Simulation summary

[r2SCAN+rVV10] Ga-doped wurtzite AlN with Ga on 16.7% of cation sites, 0 GPa, Al40Ga8N48 quasirandom supercell, single configuration: average Born effective charge of Al perpendicular to the c axis = 2.54 e, average Born effective charge of Al along the c axis = 2.69 e, average Born effective charge of Ga perpendicular to the c axis = 2.54 e, average Born effective charge of Ga along the c axis = 2.69 e, average Born effective charge of N perpendicular to the c axis = -2.54 e, average Born effective charge of N along the c axis = -2.69 e
[HISS] wurtzite gallium(III) nitride, gallium-site calcium adjacent to a nitrogen vacancy, M_tot = 1 μ_B at q = +1, M_tot = 0 μ_B at q = 0 (remark: such values missed their lab check): E_em for electron capture at q = +1 (vertical, if radiative) = 1.64 eV, vertical excitation energy from the defect level to the CBM, initial charge state 0 = 3.67 eV, vertical PL energy, valence band hole captured by the defect at q = 0 = 0.39 eV, vertical optical ionization energy, hole to the valence band, initial charge state +1 = 2.42 eV
[detailed balance with unit sticking on r2SCAN+rVV10//rev-vdW-DF2] Al(CH3)2Cp adsorbed on Al-terminated RuAl(100) (remark: the same calculation in rev-vdW-DF2 missed its lab check on binding energies): log10 k_des(200 °C) in s⁻¹ = 2.8, log10 k_des(300 °C) in s⁻¹ = 5.7, log10 k_des(400 °C) in s⁻¹ = 7.8
[r2SCAN-D4//ωB97X-D3(BJ)] reactant-side complex (gas-phase oxidative addition, W(CO)5 + CH3OH → WH(CH3O)(CO)5), spin singlet (remark: not checked against measurements): relative enthalpy at 298 K (vs. separated reactants) = -102.2 kJ/mol
[PBEsol on r2SCAN geometries] monoclinic HfO2(010) between TiN(001) electrodes with 3.7 more O per nm², Al on Hf's site (3.3 Å into the monoclinic HfO2(010) from the electrode's outer plane; nearest its centre are Al at 0.0 Å, O at 1.8 Å and O at 1.8 Å) in a stack (remark: atoms' shifts narrowly missed their lab check; one small model of the interface): defect-induced O 1s XPS binding energy shift in the initial-state approximation for the one atom of the lower-valued of 2 types located 1.8 Å from the center of the defect = -0.26 eV, defect-induced O 1s BE shift without final-state effects (one atom 1.8 Å from the defect center, higher signed value of the 2 site types there) = -0.18 eV, defect-induced O 1s XPS binding energy shift in the initial-state approximation for the one atom of the lower-valued of 2 types located 1.9 Å from the center of the defect = -0.09 eV, defect-induced O 1s BE shift without final-state effects (one atom 1.9 Å from the defect center, higher signed value of the 2 site types there) = 0.10 eV, defect-induced initial-state O 1s core-level shift for one atom 2.0 Å from the defect center = 0.03 eV, defect-induced initial-state O 1s core-level shift for one atom 2.9 Å from the defect center = -0.40 eV
[rev-vdW-DF2//r2SCAN+rVV10] CF3COOH adsorbed on Si(100)-(2×1), with one H on each dimer atom, coverage 0.85 per nm², intact (remark: not checked against measurements; at best metastable, as a reacted form is lower in r2SCAN+rVV10): ΔE_ads (negative means binding) = -0.31 eV
[RPBE//rev-vdW-DF2] cyclo-[CH2CH2CH2CHCHCH] on Al-terminated Al3Ti(110) (remark: the same calculation in rev-vdW-DF2 missed its lab check): formation energy relative to CH4(g) and H2(g) = 6.62 eV
[ωB97X-D3(BJ)] gaseous B(allyl)Cl2⁻, doublet, anion of: (allyl)dichloroborane: lowest Hirshfeld spin population among the chlorine atoms = 0.01, highest Cl Hirshfeld spin population = 0.02